First-principles data

formula  space group  system  functional  remark  result
TaSiAs  P4/nmm, No. 129  dilute solid solution of chromium  r2SCAN  it replaces Ta; with a chemical potential of -1.39 eV for the replaced atom  impurity solution energy relative to its pure element 0.29 eV
HfTiN2  P4/mmm, No. 123  dilute solid solution of iron  r2SCAN  it replaces Ti; with a chemical potential of -2.13 eV for the replaced atom  impurity solution energy relative to its pure element 0.92 eV
Cu  -  dilute solid solution of hafnium  r2SCAN  it replaces Cu  impurity solution energy relative to its pure element 0.52 eV; heat of solution ΔH_sol at the solubility limit 1.32 eV; volume difference relative to the pure host 10.9 Å³ per solute atom; maximum binding energy between the solute and a neighbouring vacancy 0.30 eV
Li15Pd4  I-43d, No. 220  dilute solid solution of manganese  r2SCAN  it replaces Li; with a chemical potential of -0.05 eV for the replaced atom  impurity solution energy relative to its pure element 0.14 eV
MnCoGe  P3m1  dilute Hf solute  r2SCAN  it replaces Mn; with a chemical potential of -0.31 eV for the replaced atom  impurity solution energy relative to its pure element -0.84 eV
Ti5MoN6  C2/m, No. 12  dilute solid solution of copper  r2SCAN  it replaces Ti; with a chemical potential of -2.8 eV for the replaced atom  impurity solution energy relative to its pure element 1.40 eV
CaCo2Ge2  I4/mmm  dilute Ba solute  r2SCAN  it replaces Ca; with a chemical potential of -1.58 eV for the replaced atom  impurity solution energy relative to its pure element -0.35 eV
rock-salt ZrN  Fm-3m  dilute Y solute on Zr's site  r2SCAN  with a chemical potential of -2.72 eV for the replaced atom  impurity solution energy relative to its pure element -2.65 eV
Ti3AlN  Pm-3m, No. 221  dilute O dopant on a N site  r2SCAN  with a chemical potential of -4.07 eV for the replaced atom  impurity solution energy relative to its pure element -5.43 eV
ZrFe4P2  P42/mnm, No. 136  dilute solid solution of lanthanum  r2SCAN  it replaces Zr; with a chemical potential of -2.09 eV for the replaced atom  impurity solution energy relative to its pure element -1.13 eV
delta-HfN  -  dilute Sr dopant on a Hf site  r2SCAN  with a chemical potential of -1.16 eV for the replaced atom  impurity solution energy relative to its pure element 1.14 eV
A15 Nb3Al  Pm-3n, No. 223  dilute solid solution of cobalt  r2SCAN  it replaces Al; with a chemical potential of -1.05 eV for the replaced atom  impurity solution energy relative to its pure element -0.32 eV